SevenNet-l3i5 (machine-learned potential) run on TiW2Al2 (P4/mbm) (remark: doubtful: it relaxed to a cell whose proportions differ from the given one's by over 8%) finished: K_0 = 188 GPa
r2SCAN+D3(BJ) run on C2N2Se3 (Pnma) finished: conduction-band effective mass = 0.72 m_e
MACE-MPA-0 (machine-learned potential) run on TiSiO4 (I41/a) finished: volume per atom = 9 A^3/atom
r2SCAN run on Cs2PbTe2 (Ibam) (remark: doubtful) finished: conduction-band effective mass = 1.32 m_e
PBEsol run on inverse perovskite strontium lithium hydride (Pm-3m) (remark: without LO-TO splitting) finished: highest optical phonon frequency at Γ = 1089 1/cm
PBEsol run on Au4Ge (P4/nbm) finished: R(589 nm) = 70.69 %, n(589 nm) = 2.421, optical constant k at λ = 589 nm = 4.619, optical constant k at λ = 193 nm = 1.815
r2SCAN+D3(BJ) run on skippenite (Bi2Se2Te) (R-3m), +3.6% uniaxial strain along [0001], other dimensions held finished: absorption edge at α = 10 μm⁻¹ = 1.558 eV, R(589 nm) = 55.75 %, n(589 nm) = 5.794, optical constant k at λ = 589 nm = 2.493, n(193 nm) = 0.989, optical constant k at λ = 193 nm = 1.485
HSE06 run on Zr2Ni12Si7 (P-3), -1.2% biaxial strain in the (11-20) plane finished: calculated band gap E_g = 0.0 eV